DFT results

LiNdS2 (space group R-3m) | DFT (PBE) (remark: 4f moments left out) | net magnetic moment μ: 0.00 μB per atom
MnEuO2 (space group P4/mmm) | DFT (r2SCAN) | net magnetic moment μ: 0.77 μB per atom